Computed values

| compound | case | functional | shortest bond from adsorbate F to surface Sn [Å] | largest Cl-F bond length change upon adsorption [Å] |
|---|---|---|---|---|
| adsorbed ClF3 on rutile SnO2(110) after fluorination to 4.7 terminal plus 4.7 bridging F per nm² | molecular adsorption, coverage 0.78 nm⁻² | r2SCAN+rVV10 | 2.15 | 0.277 |